Calculated properties

We ran DFT (r2SCAN) on an O vacancy with 2 neighboring O replaced by 2 N, near the a-SiO$_{2}$/a-InGaZnO$_{4}$ interface (1.2 Å into the a-InGaZnO$_{4}$ from interface 2) (remark: one site in one model; the glass itself may hold the carrier; the same calculation in HSE06 missed its lab check) and found that its Fermi level above the amorphous InGaZnO$_{4}$ VBM at which charge states +1 and 0 have equal formation energy is 0.19 eV.
When an O vacancy with 2 neighboring O replaced by 2 N, near the a-Al$_{2}$O$_{3}$/a-InGaZnO$_{4}$ interface (0.4 Å into the a-Al$_{2}$O$_{3}$ from interface 2) is calculated with TASK (remark: one site in one model; a metastable level in HSE06; the defect moves or rebonds away from this site; includes a wider rearrangement of the stack; an unsure charge correction; the same calculation in HSE06 missed its lab check), the Fermi level above the amorphous InGaZnO$_{4}$ VBM at which charge states +2 and +1 have equal formation energy is 2.01 eV.
We ran HISS on an O vacancy near the interface of amorphous HfO2 on amorphous InGaZnO4 (1.0 Å into the amorphous InGaZnO4 from interface 1) (remark: one site in one model; one charge is only metastable; the glass itself may hold the carrier; includes a wider rearrangement of the stack; a lower structure may be missing; the same calculation in HSE06 missed its lab check) and found that its Fermi level above the amorphous InGaZnO$_{4}$ VBM at which charge states +2 and 0 have equal formation energy is 4.20 eV.